formula	symmetry	system	method	remark	result
Li2GaPTe	-	(110) surface slab, slab thickness of about 10 Å, indexed in the ordered cell, Li atoms nearest the surface replaced with Cu	revPBE	-	N(E) within ~0.2 eV of E_F 0.279 states/eV per atom
NbCoTe2	P21/c	sheet, 1 layer	PBE+D3(BJ)	-	N(E) within ~0.2 eV of E_F 0.818 states/eV per atom
MgAgAs-type YAuPb	-	(110) face, 14.3 Å thick film	GGA-PBEsol	-	N(E) within ~0.2 eV of E_F 0.390 states/eV per atom
NbS	P-6m2	(11-20) face, 4.9 Å thick film	r²SCAN	-	N(E) within ~0.2 eV of E_F 0.178 states/eV per atom
TiNbRu2	Fm-3m	(110) face, 6.6 Å thick film	r²SCAN	doubtful	N(E) within ~0.2 eV of E_F 0.704 states/eV per atom
CuGaAl	-	(110) surface slab, ≈8 Å thick, Al → Si substitution at the outermost Al sites	GGA-PBE	-	N(E) within ~0.2 eV of E_F 0.407 states/eV per atom
MgAg3	I4/mmm	(100) face, 4.1 Å thick film	revPBE+D3(BJ)	-	N(E) within ~0.2 eV of E_F 0.374 states/eV per atom
fluorite-type CoSi2	Fm-3m	(111) surface, 18.4 Å film	WC	-	N(E) within ~0.2 eV of E_F 0.471 states/eV per atom
RuPt4	I4/mmm	(110) face, 7.8 Å thick film	GGA-PBE	-	N(E) within ~0.2 eV of E_F 1.411 states/eV per atom
Si3C	P3m1	-	DFT-LDA	-	N(E) within ~0.2 eV of E_F 0.217 states/eV per atom; average Fermi velocity 4.895 10⁵ m/s
WRu3	P6_3/mmc	(0001) face, 4.3 Å thick film	DFT-LDA	-	N(E) within ~0.2 eV of E_F 1.119 states/eV per atom
B2 TiRu	Pm-3m	-	GGA-PBE	-	N(E) within ~0.2 eV of E_F 0.268 states/eV per atom; average Fermi velocity 6.561 10⁵ m/s